Formula & Symmetry & Functional & Calculated excess of the optical onset over the energy gap [eV] & Lowest photon energy with direct absorption coefficient α$_{dir}$ ≥ 10 μm⁻¹ [eV] & Ideal PCE at 0.5 μm absorber thickness (direct transitions only) [%] \\
\hline
InHgLi$_{2}$F$_{8}$ & I$\bar{4}$m2 & r2SCAN shifted to the HSE06 gap & 0.00 & 1.99 & 23.2 \\